DFT results

## Nb migration in bulk Ru
RPBE results
remark: the same calculation in r2SCAN missed its lab check
excess energy of Nb on a substitutional site over the most favorable Nb configuration there: 0.00 eV
relative energy of the substitutional Nb–vacancy pair on Ru sites, referenced to the most stable Nb state there: 2.54 eV